lithium orthomolybdate (Li2MoO4) (R-3), (11-20)-oriented surface, outermost layer O, subsurface 2 O | r2SCAN | surface energy 0.47 J/m²